DFT (PBEsol) run on Cd2STe (P3m1), (11-20) surface, 8.6 Å film finished: IP = 5.56 eV
TPSS run on MgCl2 (Pmma), sheet, 3 layers finished: IP = 7.66 eV
DFT-LDA run on 1T-PtSe2 (P-3m1), sheet, 2 layers finished: IP = 5.06 eV
DFT (PBE) run on yttrium niobate (YNbO4) (P2_1), (100) surface, thickness t = 5.1 Å finished: IP = 6.83 eV
HSE06@PBE run on rock-salt rubidium fluoride, (001) surface, thickness t = 8.4 Å finished: IP = 7.48 eV
HSE06@PBE run on zinc-blende ZnSe (F-43m), (110) surface, thickness t = 12.0 Å finished: IP = 6.34 eV [measured: ionisation energy 6.82 eV ((110) face, photothreshold)]
HSE06@PBE run on ZrHf2S6 (C2/m), freestanding sheet, 2 ML finished: IP = 6.87 eV
r²SCAN+rVV10 run on Ge2Sc2Se5 (P-3m1), freestanding sheet, 2 ML finished: IP = 5.94 eV
HSE06@PBE run on tetragonal lead tungstate, (001) surface, thickness t = 12.3 Å finished: IP = 8.24 eV
PBE+D3(BJ) run on wurtzite AlAs (P63mc), (10-10) surface, 3.5 Å film finished: IP = 5.52 eV [measured: AlAs (F-43m): ionisation energy 6 eV]
PBE+D3(BJ) run on GaTlZnO4 (R3m), (11-20) surface, thickness t = 8.5 Å finished: IP = 5.95 eV
DFT (PBEsol) run on r-boron nitride, freestanding sheet, 2 ML (remark: doubtful) finished: IP = 5.80 eV
DFT (PBEsol) run on cadmium chloride (CdCl2), Sb at the Cd position in a sheet, Sb doping level: 8.33% finished: IP = 4.41 eV
r²SCAN+rVV10 run on Bi2Y2Se3Te3 (Cm), freestanding sheet, number of layers: 1 (remark: doubtful) finished: IP = 5.32 eV
DFT (PBE) run on Sn2SSe3, freestanding sheet (remark: doubtful) finished: IP = 5.96 eV
DFT (r2SCAN) run on Sn2MgGe3O6, freestanding sheet (remark: doubtful) finished: IP = 5.63 eV
revPBE run on HfTiO4 (P2/c), (001) surface, 5.1 Å film finished: IP = 5.92 eV
DFT (PBE) run on rutile SnO2 (P42/mnm), (100) surface, 7.2 Å film finished: IP = 7.98 eV [measured: SnO2 (P42/mnm): ionisation energy 8.6 eV]
revPBE+D3(BJ) run on In6Se5S (Cm), sheet, 2 layers (remark: doubtful) finished: IP = 5.71 eV
DFT-LDA run on Ga5P2As2Sb (Cm), (010) surface, 6.0 Å film finished: IP = 5.14 eV
WC run on AlInO3 (R3m), (11-20) surface, thickness t = 8.1 Å finished: IP = 6.55 eV
DFT (PBEsol) run on CaSrTe2 (P4/mmm), (110) surface, thickness t = 9.7 Å finished: IP = 4.53 eV
PBE+D3(BJ) run on ZnMgSe2 (P3m1), (11-20) surface, thickness t = 8.3 Å finished: IP = 6.09 eV
HSE06@PBE run on In2GaAlSe6 (Cm), sheet, 2 layers (remark: doubtful) finished: IP = 5.79 eV
DFT-LDA run on Ga3P2As (Imm2), (010) surface, thickness t = 17.5 Å finished: IP = 5.19 eV
DFT (PBEsol) run on CaC2-type barium peroxide, (110) surface, thickness t = 10.7 Å finished: IP = 3.20 eV
hybrid DFT (HSE06) run on 2H-copper gallium oxide, (11-20) surface, thickness t = 7.6 Å finished: IP = 5.70 eV
r²SCAN+D3(BJ) run on B3P2Sb (P3m1), (11-20) surface, thickness t = 10.2 Å finished: IP = 4.84 eV
DFT (PBEsol) run on TlCsClBr (P4mm), (110) surface, thickness t = 6.9 Å finished: IP = 5.27 eV
RPBE run on stishovite (silica), (100) surface, thickness t = 6.3 Å finished: IP = 8.61 eV [measured: SiO2 (amorphous): ionisation energy 9.4 eV]
revPBE run on zinc-blende indium antimonide, (110) surface, thickness t = 9.4 Å finished: IP = 4.50 eV [measured: ionisation energy 4.84 eV (single crystal, (110) face, 1x1 surface)]
optB88-vdW run on Ga3As2Sb (P3m1), (11-20) surface, thickness t = 4.1 Å finished: IP = 5.15 eV